Calculated properties

CoPdNi(112̄0) surface [P3m1, #156], 3.9 Å thick by GGA-PBEsol -> total magnetic moment per atom 1.02 μB per atom
TiWSi₄ [F222, #22], V_W⁰ center, 36-atom supercell, elemental reference states by r²SCAN -> formation energy 2.82 eV
B₄PN₃ [P4̄3m, #215] by PET-OMAD-S (machine-learned potential) -> arithmetic mean of the Voigt and Reuss shear moduli 239.0 GPa, Hill-averaged Young's modulus 558.1 GPa, ω_max(Γ) of the simulation cell 1169 1/cm, ΔH_mix relative to BN (F4̄3m) and BP (F4̄3m) 500.1 meV atom⁻¹
MnZnTe₂ [R3m, #160], Te_Mn⁰ center, 28 atoms/cell by DFT-LDA (remark: not the ground state) -> net magnetic moment of the simulation cell (spin only) 28 μ_B, maximum local spin moment 4.522 μ_B
Sn₂PbSeTe₂ [P3m1, #156], V_Pb⁰ center, 24-atom supercell, elemental reference states by GGA-PBE (remark: doubtful: it includes the strain energy of another functional's geometry) -> formation energy 0.88 eV
W2Se3S, sheet by r²SCAN (remark: doubtful) -> E_vac − E_VBM 5.26 eV
LiGaS2 [Pmn21] by GGA-PBEsol -> lowest optical-branch frequency at the BZ center (negative for an imaginary mode) 66.34 1/cm
CoFe [Cmmm], (010) surface, 6.0 Å film by PW91 -> total magnetic moment per atom 2.21 μB per atom